DFT results

Q: What does r2SCAN+U give for AgCuO2 [#10]?
A: The ρλ along the worst axis is 107 ×10⁻¹⁶ Ω m².

Task: estimate the r2SCAN result for La5Rh2Au5 [C2/m].
Answer: ρλ along the worst axis 33.2 ×10⁻¹⁶ Ω m²

Task: estimate the r2SCAN result for ScTa5C6 [#12].
Answer: ρλ along the worst axis 13.8 ×10⁻¹⁶ Ω m²

Task: estimate the r2SCAN result for Zr3NiIr2Zn3 [#189].
Answer: ρλ along the worst axis 19.4 ×10⁻¹⁶ Ω m²

Q: What does r2SCAN give for Na4Yb2SiP4 [#9]?
A: The ρλ along the worst axis is 405 ×10⁻¹⁶ Ω m².

Q: What does r2SCAN give for Sr2Ag4AuGa3 [P-4m2]?
A: The ρλ along the worst axis is 25.1 ×10⁻¹⁶ Ω m².

Q: What does r2SCAN give for Ca5Ag4 [#14]?
A: The ρλ along the worst axis is 25.1 ×10⁻¹⁶ Ω m².

Q: What does r2SCAN give for Hf3Co2Ir [#65]?
A: The ρλ along the worst axis is 21.8 ×10⁻¹⁶ Ω m² and the transport spin polarisation is 39 %.